Formula & Space group & Functional & Mean atomic volume [Å³ per atom] \\
\hline
CuIrO$_2$ & P6$_3$/mmc & DFT-r2SCAN & 12.2 \\